Computed values

film of NaCl(100) (Fm3̄m) on C(100) (Fd3̄m) / r²SCAN+rVV10 / smallest cross-interface atomic separation: 2.58 Å
β-Al₁.₅Ga₀.₅O₃/β-Al₀.₅Ga₁.₅O₃, (010) orientation, at the in-plane lattice constant of β-Al₀.₅Ga₁.₅O₃ / a dielectric-dependent hybrid + spin-orbit coupling / band offset CBM(β-Al₀.₅Ga₁.₅O₃) − CBM(β-Al₁.₅Ga₀.₅O₃): -1.01 eV / theoretical bandgap of β-Al₁.₅Ga₀.₅O₃: 6.78 eV / theoretical bandgap of β-Al₀.₅Ga₁.₅O₃: 5.58 eV
film of RbTbS₂(101̄4) (R3̄m) on ZrSe₂(0001) (P3̄m1) / r²SCAN+rVV10 / work of separation per unit area: 0.307 J m-2 / smallest cross-interface atomic separation: 3.21 Å / interfacial dipole: -0.581 eV
film of Nd₂O₂Te(101) (I4/mmm) on CaSO₄(001) (Cmcm), lattice match 2 / r²SCAN+rVV10 / work of separation per unit area: 0.548 J m-2 / smallest cross-interface atomic separation: 2.21 Å / interfacial dipole: -1.50 eV
AgGaTe₂(110) (I4̄2d)/TiS₂(0001) (P3̄m1) heterostructure / r²SCAN+rVV10 with HSE06 band edges / band offset VBM(AgGaTe₂) − VBM(TiS₂): 0.261 eV / band offset CBM(AgGaTe₂) − CBM(TiS₂): 0.705 eV
Pm-3m Ti3InN(100) on P63/mmc Ru(10-10) / r²SCAN+rVV10 / work of separation per unit area: 5.00 J m-2 / smallest cross-interface atomic separation: 2.26 Å / contact potential difference: -1.18 eV
Fm-3m Pt(100) on Imma SiB3(110), fit 2 / r²SCAN+rVV10 / smallest cross-interface atomic separation: 2.07 Å / interfacial dipole: 1.58 eV
film of InSb(110) (F4̄3m) on Si(111) (Fd3̄m), lattice match 4 / r²SCAN+rVV10 / smallest cross-interface atomic separation: 2.59 Å